Simulation summary

NpIr$_{2}$Ge$_{2}$ (I4/mmm, No. 139) | PBEsol | theoretical density 14.76 g/cc | mean distance to the closest neighbouring atom 2.587 Å | length of lattice vector a 4.076 Å | unit-cell parameter c 10.39 Å | average distance from the Ir site to its 4 nearest neighbors 2.450 Å
dipotassium disulfide (P6$_{3}$/mmc, No. 194), initial structure: wurtzite | r2SCAN | theoretical density 1.443 g/cc | mean distance to the closest neighbouring atom 3.147 Å | length of lattice vector a 5.482 Å | unit-cell parameter c 6.294 Å | minimum nearest-neighbour distance for K 3.147 Å [lab value: KS (Na2O2 type, P-62m): density 1.89 g/cm³ (sample heated to 320 C under N2)]